Computed values

[DFT (PBEsol)] Fe2PdNi6, (001) surface slab, about 7 Å thick, orientation given in the ordered crystal's axes, with manganese in place of the outermost nickel: density of states within about 0.2 eV of the Fermi level = 0.767 states/eV per atom, spin polarisation near the Fermi level = -42.93 %, largest spin moment on one atom = 3.867 μB
[DFT (r2SCAN)] MgLu2TiO6 (P21/c): calculated band gap = 3.8 eV
[DFT (r2SCAN)] Au2Zn2In (I4/mmm), Ge substituting for In, 1 in 5: lattice constant a = 3.721 Å, lattice constant c = 13.15 Å, mean distance from the doped site to its 8 nearest neighbours = 2.948 Å, change in volume per atom = -0.908 %
[SevenNet-l3i5 (machine-learned potential)] Nb2MoVS8 (Pmm2), neutral Vac_S (next to 1 Mo and 2 Nb), 24-atom simulation cell, with respect to the elemental phases (remark: doubtful: it includes the strain energy of another functional's geometry): defect formation energy = 2.1 eV
[TM] Ba2HfS4 (P21/m), P substituting for S (site 1 of 3), 1 in 16: calculated widest gap near the Fermi level = 1.588 eV, calculated gap between filled and empty levels = 0.488 eV
[DFT (PBEsol)] TlAgMnSnBr6 (R3): hole mass (harmonic mean over directions) = 0.751 m_e, largest spin moment on one atom = 4.330 μB, magnetocrystalline anisotropy (positive for an easy axis) = -0.012 meV/atom, magnetocrystalline anisotropy per volume (positive for an easy axis) = -0.066 MJ/m³, orbital moment of the most magnetic element = 0.013 μB, energy of mixing from Tl2MnSnBr6 and Ag2MnSnBr6 in the R-3 structure = 21.16 meV/atom
[hybrid DFT (HSE06)] SrSbO2Cl (Cmcm), (1 0 0) facet, film thickness 5.6 Å: mean distance to the nearest neighbour = 2.303 Å, distance between the film's outermost nuclei = 9.349 Å, shortest distance between two atoms = 1.960 Å
[hybrid DFT (HSE06)] Mn4FePtNi4, (110) surface slab, about 9 Å thick, orientation given in the ordered crystal's axes, with palladium in place of the outermost manganese (remark: doubtful): spin polarisation near the Fermi level = 15.46 %